Computed values

double perovskite MgLa2GeO6, +1% strain applied along the [11-20] axis by PBEsol (remark: doubtful: the cells may differ in a second way, such as a distortion that only some of them made, so their differences needn't come from the stated change) => static dielectric constant 25.0
cubic SnS2 (Fd-3m), +3.6% [001]/[110] shear strain by r2SCAN => static dielectric constant 12.6; vs observed: unstrained SnS2 (P-3m1): static permittivity = 6.2 (along c, infrared reflectivity)
ZnSiO3 ilmenite, external pressure of 2.5 GPa by r2SCAN+D3(BJ) => static dielectric constant 11.6
orthorhombic NaS (Cmce) by r2SCAN => static dielectric constant 8.0